Computed values

bismuth orthotantalate in Pnc2
functional: DFT-r2SCAN
elastic constant C44: 28.6 GPa
elastic constant C55: 15.8 GPa
elastic constant C66: 82.5 GPa

CsTbSiS4 in P212121
functional: r2SCAN+rVV10
average on-site force constant of Cs: 29 N/m
average on-site force constant of Tb: 129 N/m
average on-site force constant of Si: 325 N/m
average on-site force constant of S: 143 N/m